| compound | symmetry | case | theory | remark | lowest optical phonon at the zone centre (negative if imaginary) [cm⁻¹] |
|---|---|---|---|---|---|
| ZrRuCoGe | F-43m | - | PBEsol | - | 177.4 |
| Ba2AlSbO6 | Fm-3m | - | MACE-MPA-0 (machine-learned potential) | - | 134.0 |
| C4H7BrINS2 | Cc | at 6 GPa | rVV10 | doubtful: the cell isn't fully relaxed | 52.40 |
| KRhBr₆ | R3̄, no. 148 | - | PBEsol | - | 55.38 |
| Mg₃RuPd₂Sn₃ | P6̄2m, no. 189 | - | PET-OMAD-S (machine-learned potential) | - | 93.88 |
| Ag₂UO₄ | Cmmm, no. 65 | - | PBEsol | - | -29.34 |
| BaSrSc₂F₁₀ | C2, no. 5 | - | PET-MAD-S 1.6 (machine-learned potential) | - | 34.12 |
| K₂Na₂PoS | P4/nmm, no. 129 | - | HSE06 | - | 32.87 |